First-principles data

r2SCAN+rVV10 run on C14H12N4S2F2 in P-1, (1-10) surface finished: surface energy σ = 0.2 J m⁻²